According to DFT (r2SCAN), YRh on F-terminated diamond(001) has an areal energy density of the interface of -2.99 J/m².

According to DFT (r2SCAN), a Zr contact on Cd2SeTe(001) has an areal energy density of the interface of -0.85 J/m².

According to DFT (r2SCAN), a TaSn2 contact on 4H-SiC(000-1) has an areal energy density of the interface of 1.88 J/m².

At the DFT (r2SCAN) level, a ScRu contact on β-Ga2O3(-201) shows an areal energy density of the interface of -2.05 J/m².

At the DFT (r2SCAN) level, a Zr2Rh contact on InGaP2(110) shows an areal energy density of the interface of -0.46 J/m².

According to DFT (r2SCAN), a PdIn contact on InAs(001) has an areal energy density of the interface of 0.77 J/m².

At the DFT (r2SCAN) level, a NbSn2 contact on 4H-SiC(000-1) shows an areal energy density of the interface of 1.55 J/m².

At the DFT (r2SCAN) level, a ZrAg contact on GaN(000-1) shows an areal energy density of the interface of 0.71 J/m².